First-principles data

CoSi [P2₁3, #198], 0.2 at% Si above stoichiometry by PBEsol + transition-state theory with r²SCAN vibrations (remark: the same calculation in r2SCAN missed its lab check on diffusion in compounds; a lower path may exist) -> -d ln D/d(1/k_BT) at 300 °C, D being the net-transport (not tracer) diffusivity of Co 3.36 eV, log₁₀ of the Co diffusivity for net mass transport (not the tracer diffusivity) in cm²/s at 100 °C -47.8, log₁₀ of the Co diffusivity for net mass transport (not the tracer diffusivity) in cm²/s at 300 °C -31.9, log₁₀ of the Co diffusivity for net mass transport (not the tracer diffusivity) in cm²/s at 400 °C -27.6